DFT (PBE) run on TiSi₃C₄ (space group #156) finished: conduction-band effective mass = 0.99 m_0
DFT (PBEsol) run on Al₄AsSb₃ (space group #121), (001) in-plane biaxial strain of +1.2% finished: conduction-band effective mass = 0.17 m_0
DFT (PBE) run on NaKH2S2 (space group Pccm) finished: conduction-band effective mass = 0.43 m_0
GLLB-SC run on MoWS₂Se₂ (space group #156), (0001) in-plane biaxial strain of +0.5% finished: conduction-band effective mass = 0.54 m_0
DFT (PBEsol) run on HfAl₂SrO₆ (space group #123) finished: conduction-band effective mass = 0.55 m_0
DFT (PBEsol) run on B₂Nb₂SO₇ (space group #8), (010) in-plane biaxial strain of -3% finished: conduction-band effective mass = 3.05 m_0
rev-vdW-DF2 run on WSeTe (space group #187), (0001) in-plane biaxial strain of +0.75% finished: conduction-band effective mass = 0.45 m_0
vdW-DF-C09 run on In₂Sc₃N₅ (space group #166), +2% [0001] uniaxial strain finished: conduction-band effective mass = 0.35 m_0
DFT (PBEsol) run on YAlO₃ (yttrium monoaluminate) (space group #74), +1.5% [001] uniaxial strain finished: conduction-band effective mass = 0.80 m_0
r2SCAN meta-GGA run on Li₈Se₃O (space group #221) finished: conduction-band effective mass = 0.43 m_0
vdW-DF-cx run on OsSnSe (space group Pmn21) finished: conduction-band effective mass = 0.73 m_0
PW91 run on Ga₂SeS, 2D sheet, uniaxial strain of -1% parallel to the shortest primitive vector finished: conduction-band effective mass = 0.19 m_0
rVV10 run on SnGe₇Se₈ (space group #8), +2.4% (001) biaxial strain, out-of-plane dimension fixed (remark: doubtful) finished: conduction-band effective mass = 0.27 m_0
r2SCAN meta-GGA run on Cd3SiGe2N6 (space group C2/m), on the lattice of Zn3SiGe2N6 (remark: doubtful) finished: conduction-band effective mass = 0.58 m_0
PBE+U run on ZrHf₂GeO₈ (space group #3) finished: conduction-band effective mass = 1.04 m_0
DFT (PBEsol) run on VLiCs₂O₄ (space group #36) finished: conduction-band effective mass = 3.68 m_0